lithium silver scandium selenide (Li$_3$AgSc$_4$Se$_8$) [P$\bar{3}$m1] by LDA → direction-averaged hole mass m$_h$ (harmonic mean) 0.270 m₀
cesium manganese bromide (Cs$_2$MnBr$_4$) [I4/mmm] by r2SCAN+rVV10 (remark: not the ground state) → direction-averaged hole mass m$_h$ (harmonic mean) 0.523 m₀, highest spin magnetic moment among all atomic sites 4.628 μ_B
silver aluminum gallium sulfide (Ag$_3$AlGa$_2$S$_6$) [P31c], [11$\bar{2}$0] axis strained uniaxially by +2.4% by SG4 → direction-averaged hole mass m$_h$ (harmonic mean) 0.684 m₀
C$_{22}$H$_{12}$Se$_4$ [P$\bar{1}$], in the C$_{22}$H$_{12}$S$_4$ lattice by r2SCAN+D3(BJ) → direction-averaged hole mass m$_h$ (harmonic mean) 1.896 m₀
LiP3O8 [C2/m] by mBEEF → direction-averaged hole mass m$_h$ (harmonic mean) 1.934 m₀
YAB (YAl$_3$B$_4$O$_{12}$) [R32], under 4 GPa pressure by HLE17 (remark: doubtful) → direction-averaged hole mass m$_h$ (harmonic mean) 8.474 m₀
ordered Zr$_{0.75}$Ti$_{0.25}$O$_2$ [P$\bar{4}$3m], biaxial ε$_∥$ = -2.4%, (001) plane by r²SCAN (remark: doubtful: two programs disagree under PBEsol) → direction-averaged hole mass m$_h$ (harmonic mean) 2.705 m₀
barium strontium tin oxide (BaSrSn$_4$O$_6$) [Amm2] by rSCAN → direction-averaged hole mass m$_h$ (harmonic mean) 0.310 m₀
Ag2 Ba1 Ca1 F2 Te2 [P4mm] by GGA-PBEsol → direction-averaged hole mass m$_h$ (harmonic mean) 0.410 m₀
strontium nitride (Sr$_3$N$_2$) [C2/m] by GGA-PBEsol → direction-averaged hole mass m$_h$ (harmonic mean) 1.395 m₀
ordered AlAs$_{0.75}$Sb$_{0.25}$ [R3m], [0001] axis strained uniaxially by -2% by GGA-PBEsol → direction-averaged hole mass m$_h$ (harmonic mean) 0.256 m₀, total energy per atom referenced to zero strain 3.578 meV/atom, σ$_{uniaxial}$ (tensile > 0) -2.301 GPa
magnesium copper aluminum telluride (Mg$_2$CuAlTe$_4$) [I$\bar{4}$2m] by LDA → direction-averaged hole mass m$_h$ (harmonic mean) 0.439 m₀
cesium gallium selenide (CsGaSe$_2$) [C2/c] by r²SCAN → direction-averaged hole mass m$_h$ (harmonic mean) 1.532 m₀, Voigt–Reuss–Hill shear modulus 6.99 GPa, E$_{VRH}$ 17.97 GPa, ν$_{VRH}$ 0.285, polycrystalline longitudinal elastic wave velocity v$_l$ 2.332 km s⁻¹
C$_2$H$_7$N$_3$O$_2$ [P$\bar{1}$], under 1 GPa pressure by rev-vdW-DF2 (remark: doubtful) → direction-averaged hole mass m$_h$ (harmonic mean) 3.264 m₀
O6 Sr1 Ta1 Y1 Zn1 [F$\bar{4}$3m] by GGA-PBEsol (remark: doubtful) → direction-averaged hole mass m$_h$ (harmonic mean) 0.694 m₀
M'-LuTaO4 [P2/c], +2% biaxial strain in the (100) plane, other dimensions held by GGA-PBEsol → direction-averaged hole mass m$_h$ (harmonic mean) 1.366 m₀, total energy per atom referenced to zero strain 8.041 meV/atom, average of the two in-plane principal stresses (tension taken as positive) 5.338 GPa